First-principles data

ordered GaP0.75As0.25 (P3m1), +0.5% biaxial strain in the (11-20) plane
functional: r²SCAN
remark: without LO-TO splitting
highest-frequency Γ mode without LO–TO splitting: 378 cm⁻¹

intermetallic ZrWAg (P4/nmm)
functional: HSE
remark: without LO-TO splitting
highest-frequency Γ mode without LO–TO splitting: 215 cm⁻¹

Sb3AlNAs3 (Cm), +1.5% biaxial strain in the (001) plane
functional: GGA-PBEsol
remark: without LO-TO splitting
highest-frequency Γ mode without LO–TO splitting: 660 cm⁻¹

yttrium indium sulfide (YInS2) (R-3m)
functional: SOGGA
remark: without LO-TO splitting
highest-frequency Γ mode without LO–TO splitting: 261 cm⁻¹

platinum arsenide (PtAs2) (C2/c)
functional: PET-OMAD-S (machine-learned potential)
remark: without LO-TO splitting
highest-frequency Γ mode without LO–TO splitting: 278 cm⁻¹

ordered InP0.25As0.75 (P-4m2)
functional: PET-OMAD-S (machine-learned potential)
remark: without LO-TO splitting
highest-frequency Γ mode without LO–TO splitting: 301 cm⁻¹

ordered Sn0.5Ge0.5O (P4/nmm)
functional: r2SCAN+rVV10
remark: without LO-TO splitting
highest-frequency Γ mode without LO–TO splitting: 557 cm⁻¹

SnScIO6 (P312), -1.2% biaxial strain in the (0001) plane
functional: r²SCAN
remark: without LO-TO splitting
highest-frequency Γ mode without LO–TO splitting: 657 cm⁻¹

BaZnSnSi2 (I-4m2)
functional: GGA-PBEsol
remark: without LO-TO splitting
highest-frequency Γ mode without LO–TO splitting: 377 cm⁻¹

HfSe2 (P63mc)
functional: optB88-vdW
remark: without LO-TO splitting
highest-frequency Γ mode without LO–TO splitting: 222 cm⁻¹

In2GaAlP4 (Pm), -3% uniaxial strain along [010]
functional: DFT-LDA
remark: without LO-TO splitting
highest-frequency Γ mode without LO–TO splitting: 430 cm⁻¹

TiSiO4 (Cmmm), at 5 GPa
functional: r²SCAN
remark: without LO-TO splitting
highest-frequency Γ mode without LO–TO splitting: 897 cm⁻¹